First-principles data

At the r2SCAN level, the (001) surface of tetragonal Co2Ni2Pt5 (No. 139) (remark: on (001), next to Pt) shows an energy barrier for dissociating gaseous H2O on the surface (r²SCAN) of 0.93 eV, a r2SCAN activation energy for dissociation of adsorbed H2O of 1.21 eV, a H2O dissociation TS energy (r2SCAN) of 0.93 eV and a r2SCAN energy of H2O fragments coadsorbed on neighboring sites of 0.42 eV. At the r2SCAN level, the (100) surface of monoclinic ordered Zr0.5Ti2.5N2 (No. 12) (remark: on the Ti2N side of (100), with the saddle 0.71 eV below the gas) shows an energy barrier for dissociating gaseous H2O on the surface (r²SCAN) of 0.00 eV. According to r2SCAN, the (0001) surface of hexagonal Zr4Pb3C2 (No. 187) (remark: on (0001), next to Pb) has an energy barrier for dissociating gaseous H2O on the surface (r²SCAN) of 1.60 eV, a r2SCAN activation energy for dissociation of adsorbed H2O of 1.70 eV, a H2O dissociation TS energy (r2SCAN) of 1.60 eV and a r2SCAN energy of H2O fragments coadsorbed on neighboring sites of 1.26 eV. According to r2SCAN, the (111) surface of cubic Ni12Pd4B (No. 229) (remark: on the B side of (111), with the saddle 0.32 eV below the gas) has an energy barrier for dissociating gaseous H2O on the surface (r²SCAN) of 0.00 eV. At the r2SCAN level, the (112) surface of tetragonal CrIr3 (No. 139) (remark: on (112), with the saddle 0.17 eV below the gas) shows an energy barrier for dissociating gaseous H2O on the surface (r²SCAN) of 0.00 eV. According to r2SCAN, the (100) surface of orthorhombic Ir6ZnGa2Al3 (No. 71) (remark: on (100), with the saddle 0.01 eV below the gas) has an energy barrier for dissociating gaseous H2O on the surface (r²SCAN) of 0.00 eV. According to r2SCAN, the (001) surface of triclinic Ge34Sb5 (No. 2) (remark: on (001), O next to Ge, H to Sb) has an energy barrier for dissociating gaseous H2O on the surface (r²SCAN) of 0.17 eV, a r2SCAN activation energy for dissociation of adsorbed H2O of 0.73 eV, a H2O dissociation TS energy (r2SCAN) of 0.17 eV and a r2SCAN energy of H2O fragments coadsorbed on neighboring sites of -0.46 eV. According to r2SCAN, the (111) surface of cubic Mg4Ir7Ge6 (No. 229) (remark: on (111), with the saddle 0.22 eV below the gas) has an energy barrier for dissociating gaseous H2O on the surface (r²SCAN) of 0.00 eV. According to r2SCAN, the (0001) surface of rhombohedral Ru2Pt (No. 166) (remark: on (0001), next to Pt) has an energy barrier for dissociating gaseous H2O on the surface (r²SCAN) of 1.01 eV, a r2SCAN activation energy for dissociation of adsorbed H2O of 1.27 eV, a H2O dissociation TS energy (r2SCAN) of 1.01 eV and a r2SCAN energy of H2O fragments coadsorbed on neighboring sites of 0.79 eV. At the r2SCAN level, the (001) surface of monoclinic Pb5Bi21MnThTe20Se4S4 (No. 8) (remark: on the S side of (001), O next to Th, H to S) shows an energy barrier for dissociating gaseous H2O on the surface (r²SCAN) of 0.03 eV, a r2SCAN activation energy for dissociation of adsorbed H2O of 0.73 eV, a H2O dissociation TS energy (r2SCAN) of 0.03 eV and a r2SCAN energy of H2O fragments coadsorbed on neighboring sites of -0.18 eV. According to r2SCAN, the (310) surface of Ta4MoC5 (I4/m) (remark: on (310), with the saddle 0.44 eV below the gas) has an energy barrier for dissociating gaseous H2O on the surface (r²SCAN) of 0.00 eV. According to r2SCAN, the (111) surface of cubic VNi20Al2B6 (No. 225) (remark: on (111), next to Ni) has an energy barrier for dissociating gaseous H2O on the surface (r²SCAN) of 0.09 eV, a r2SCAN activation energy for dissociation of adsorbed H2O of 0.83 eV, a H2O dissociation TS energy (r2SCAN) of 0.09 eV and a r2SCAN energy of H2O fragments coadsorbed on neighboring sites of -0.48 eV. At the r2SCAN level, the (100) surface of orthorhombic Hf12Re5Os4Au5 (No. 65) (remark: on (100), next to Au) shows an energy barrier for dissociating gaseous H2O on the surface (r²SCAN) of 1.00 eV, a r2SCAN activation energy for dissociation of adsorbed H2O of 1.26 eV, a H2O dissociation TS energy (r2SCAN) of 1.00 eV and a r2SCAN energy of H2O fragments coadsorbed on neighboring sites of 0.46 eV. At the r2SCAN level, the (001) surface of orthorhombic ordered W0.5Mo0.5 (No. 67) (remark: on (001), with the saddle 0.32 eV below the gas) shows an energy barrier for dissociating gaseous H2O on the surface (r²SCAN) of 0.00 eV. At the r2SCAN level, the (311) surface of orthorhombic FeNiB (No. 69) (remark: on (311), O nearest to Fe and Ni, H to B) shows an energy barrier for dissociating gaseous H2O on the surface (r²SCAN) of 0.17 eV, a r2SCAN activation energy for dissociation of adsorbed H2O of 0.70 eV and a H2O dissociation TS energy (r2SCAN) of 0.17 eV. At the r2SCAN level, the (010) surface of orthorhombic Hf8Cu5Pb2 (No. 65) (remark: on (010), next to Pb) shows an energy barrier for dissociating gaseous H2O on the surface (r²SCAN) of 1.91 eV, a r2SCAN activation energy for dissociation of adsorbed H2O of 1.97 eV, a H2O dissociation TS energy (r2SCAN) of 1.91 eV and a r2SCAN energy of H2O fragments coadsorbed on neighboring sites of 1.57 eV. According to r2SCAN, the (001) surface of monoclinic Th3As5S (No. 12) (remark: on (001), with the saddle 0.10 eV below the gas) has an energy barrier for dissociating gaseous H2O on the surface (r²SCAN) of 0.00 eV. According to r2SCAN, the (010) surface of Ta2Nb4AuBi (Cmcm) (remark: on (010), next to Au) has an energy barrier for dissociating gaseous H2O on the surface (r²SCAN) of 1.70 eV, a r2SCAN activation energy for dissociation of adsorbed H2O of 1.90 eV and a H2O dissociation TS energy (r2SCAN) of 1.70 eV. At the r2SCAN level, the (0001) surface of Ti3N4 (P-3m1) (remark: on (0001), O next to Ti, H to N and Ti) shows an energy barrier for dissociating gaseous H2O on the surface (r²SCAN) of 0.20 eV, a r2SCAN activation energy for dissociation of adsorbed H2O of 0.33 eV and a H2O dissociation TS energy (r2SCAN) of 0.2 eV. According to r2SCAN, the (001) surface of NbRh5Se (P4/mmm) (remark: on (001), next to Rh) has an energy barrier for dissociating gaseous H2O on the surface (r²SCAN) of 0.21 eV, a r2SCAN activation energy for dissociation of adsorbed H2O of 0.56 eV, a H2O dissociation TS energy (r2SCAN) of 0.21 eV and a r2SCAN energy of H2O fragments coadsorbed on neighboring sites of -0.51 eV. At the r2SCAN level, the (0001) surface of Ti12In5C8 (P-6m2) (remark: on (0001), next to In) shows an energy barrier for dissociating gaseous H2O on the surface (r²SCAN) of 1.01 eV, a r2SCAN activation energy for dissociation of adsorbed H2O of 1.22 eV, a H2O dissociation TS energy (r2SCAN) of 1.01 eV and a r2SCAN energy of H2O fragments coadsorbed on neighboring sites of 0.24 eV. According to r2SCAN, the (0001) surface of trigonal Ti2TaAu2B4 (No. 164) (remark: on (0001), next to Au) has an energy barrier for dissociating gaseous H2O on the surface (r²SCAN) of 1.43 eV, a r2SCAN activation energy for dissociation of adsorbed H2O of 1.70 eV and a H2O dissociation TS energy (r2SCAN) of 1.43 eV. According to r2SCAN, the (001) surface of tetragonal TaW2Pt (No. 129) (remark: on (001), next to Pt) has an energy barrier for dissociating gaseous H2O on the surface (r²SCAN) of 0.18 eV, a r2SCAN activation energy for dissociation of adsorbed H2O of 0.75 eV, a H2O dissociation TS energy (r2SCAN) of 0.18 eV and a r2SCAN energy of H2O fragments coadsorbed on neighboring sites of -0.61 eV. According to r2SCAN, the (112) surface of tetragonal ScPt6Zn (No. 123) (remark: on (112), with the saddle 0.54 eV below the gas) has an energy barrier for dissociating gaseous H2O on the surface (r²SCAN) of 0.00 eV. According to r2SCAN, the (001) surface of orthorhombic MgRh2IrGaGe (No. 62) (remark: on (001), with the saddle 0.20 eV below the gas) has an energy barrier for dissociating gaseous H2O on the surface (r²SCAN) of 0.00 eV. According to r2SCAN, the (111) surface of IrPd12Pt12Cu7 (P4/mmm) (remark: on the IrPd6Pt6Cu3 side of (111), O next to Ir, H to Pt) has an energy barrier for dissociating gaseous H2O on the surface (r²SCAN) of 0.05 eV, a r2SCAN activation energy for dissociation of adsorbed H2O of 0.80 eV and a H2O dissociation TS energy (r2SCAN) of 0.05 eV. At the r2SCAN level, the (113) surface of orthorhombic Ba3SrSn2RuO10 (No. 36) (remark: on the second side of (113), with the saddle 1.12 eV below the gas) shows an energy barrier for dissociating gaseous H2O on the surface (r²SCAN) of 0.00 eV. According to r2SCAN, the (001) surface of monoclinic LiSi8As3 (No. 11) (remark: on (001), with the saddle 0.51 eV below the gas) has an energy barrier for dissociating gaseous H2O on the surface (r²SCAN) of 0.00 eV. At the r2SCAN level, the (010) surface of orthorhombic Ni5PtN2 (No. 65) (remark: on (010), O next to Ni, H to N) shows an energy barrier for dissociating gaseous H2O on the surface (r²SCAN) of 0.47 eV, a r2SCAN activation energy for dissociation of adsorbed H2O of 0.87 eV, a H2O dissociation TS energy (r2SCAN) of 0.47 eV and a r2SCAN energy of H2O fragments coadsorbed on neighboring sites of -0.08 eV. At the r2SCAN level, the (111) surface of cubic Mg2Ni21B6 (No. 225) (remark: on the first side of (111), with the saddle 0.07 eV below the gas) shows an energy barrier for dissociating gaseous H2O on the surface (r²SCAN) of 0.00 eV.